* PbSbAsO6 in P-31c, -2.4% biaxial strain in the (0001) plane: GGA-PBEsol hole mass (harmonic mean over directions) 0.607 m_e, mean in-plane stress, positive in tension -7.423 GPa
* Na2PtC2 in P-3m1: GGA-PBE (remark: doubtful) hole mass (harmonic mean over directions) 0.524 m_e
* Ge2As2Te5 in P-3m1, -0.8% biaxial strain in the (0001) plane: LDA (remark: doubtful: the gap is so narrow that the bands may be inverted) hole mass (harmonic mean over directions) 0.098 m_e
* Ca2HfSnO6 in C2/m: LAK hole mass (harmonic mean over directions) 2.247 m_e